Si2H6 adsorption complex on hydroxylated rutile SnO2(110) (4.7 terminal OH/nm², 4.7 bridging OH/nm²) (coverage 0.78 per nm², intact) was studied in r2SCAN+rVV10 (remark: at best metastable, as a reacted form is lower in r2SCAN+rVV10), where its minimum non-bonding separation of adsorbate Si from surface O equals 3.31 Å, its largest Si-Si bond length change upon adsorption equals 0.002 Å and its largest Si-H bond length change upon adsorption equals 0.002 Å. Si2H6 on a β-Si3N4(0001) substrate with OH and NH areal densities of 6.0 and 6.0 nm⁻², respectively (coverage 0.67 per nm², intact) was studied in r2SCAN+rVV10 (remark: the surface is metastable, as it has a lower form), where its minimum non-bonding separation of adsorbate Si from surface O equals 3.28 Å, its largest Si-Si bond length change upon adsorption equals 0.005 Å and its largest Si-H bond length change upon adsorption equals -0.004 Å.